Calculated properties

With r2SCAN, we obtain for an O atom (bonded to 1 In, 1 Ga and 1 Zn; 2.66 Å from the defect) at interstitial H (charge +1; as a hydroxyl; nearest metals Zn at 2.3 Å, In at 2.5 Å, Zn at 2.8 Å, In at 2.9 Å and Zn at 3.1 Å) in a-InGaZnO4 (cooling rate 270 K/ps) (remark: not checked against measurements; a learned potential made the glass; without the cell's charged background, about 0.2 eV higher per unit of positive charge; with the core hole its sign may differ) an initial-state O 1s binding-energy shift (relative to its element's mean in the defect-free film) of -0.05 eV and an initial-state O 1s binding-energy shift (relative to the same atom without the defect) of 0.26 eV.